Calculated properties

## amorphous SiO2 with 4.1 OH per nm², inhibitor layer of butylamine (bound by BuNH2 + OH* → C4H10N* + H2O), 1.45 nm² cell
rev-vdW-DF2//r²SCAN+rVV10 results
remark: r2SCAN+rVV10 missed its lab check on layers' densities and losses; one patch of a glass that a learned potential made; the full layer is unfavourable at 200 °C and 100 Pa; the slab has a lower form; this layer may not form
saturation coverage θ_sat (filled until no sites remain or further molecules gain over 0.6 eV less than the first): 3.4 molecules per nm²